formula  space group  method  ΔH_f [eV/atom]
SrCu2GeSi  I4mm  r2SCAN meta-GGA  -0.39